| compound | space group | case | method | unit cell dimension a [Å] | cell parameter along the c axis [Å] | calculated density [g/cm3] | mean distance to the closest neighbouring atom [Å] | minimum first-shell distance around Te [Å] | longest Te–X distance (X = first-shell neighbor) [Å] |
|---|---|---|---|---|---|---|---|---|---|
| tetragonal Cd2ZnTe3 | I-4m2 | at 3 GPa | DFT (PBEsol) | 4.397 | 18.75 | 6.165 | 2.674 | 2.604 | 2.749 |